Simulation summary

CsRb$_{2}$NpCl$_{8}$ in P2/m was studied in r²SCAN+rVV10, where its states at Fermi level with spin-orbit coupling equals 0.59 per eV per atom.

Within r2SCAN, MgIr2In in Fm-3m is found to have a states at Fermi level with spin-orbit coupling of 0.29 per eV per atom.

Ba$_{6}$Sb$_{3}$O$_{2}$ in I4/mmm was studied in r²SCAN+rVV10, where its states at Fermi level with spin-orbit coupling equals 0.46 per eV per atom.

Mg$_{3}$Pt$_{2}$Zn$_{2}$ in C2/m was studied in r2SCAN, where its states at Fermi level with spin-orbit coupling equals 0.31 per eV per atom and its cohesive energy with spin-orbit coupling equals 3.15 eV/atom.

Within r2SCAN, CaRhIr$_{2}$Al$_{4}$ in R$\bar{3}$m is found to have a states at Fermi level with spin-orbit coupling of 0.13 per eV per atom and a cohesive energy with spin-orbit coupling of 5.18 eV/atom.

ScPt$_{5}$ in P$\bar{6}$2m was studied in r2SCAN, where its states at Fermi level with spin-orbit coupling equals 0.80 per eV per atom and its cohesive energy with spin-orbit coupling equals 5.60 eV/atom.

RhAu$_{8}$ in I4/mmm was studied in r2SCAN, where its states at Fermi level with spin-orbit coupling equals 0.50 per eV per atom.

La$_{9}$YSn$_{2}$ in P4/mmm was studied in r2SCAN, where its states at Fermi level with spin-orbit coupling equals 1.10 per eV per atom.